DFT results

## Gd2Fe17C3 (R-3m)
DFT-r2SCAN results
formation enthalpy: -0.05 eV per atom

## NiTiF6 (R-3)
r2SCAN+U results
formation enthalpy: -3.15 eV per atom

## Al2GeNi5 (I4/mmm)
DFT-r2SCAN results
formation enthalpy: -0.40 eV per atom

## FrRuF6 (R-3m)
DFT-r2SCAN results
formation enthalpy: -2.38 eV per atom

## Na2PaSb2Se6 (C2/m)
r2SCAN+rVV10 results
formation enthalpy: -0.96 eV per atom

## As2CaZn2 (P-3m1)
DFT-r2SCAN results
formation enthalpy: -0.81 eV per atom

## SrMgSi2O6 (C2/c)
DFT-r2SCAN results
formation enthalpy: -3.06 eV per atom

## CuPbSe3Tb (Pnma)
DFT-r2SCAN results
formation enthalpy: -1.19 eV per atom